Calculated properties

Co-substituted Σ5 (210)[001] STGB (Al site) of CsCl-type RuAl, boundary loaded with 0.84 solute atoms per nm²; DFT-r2SCAN (remark: not checked against measurements); E_seg (best site, relative to the matching site in bulk RuAl, negative if bound): -0.08 eV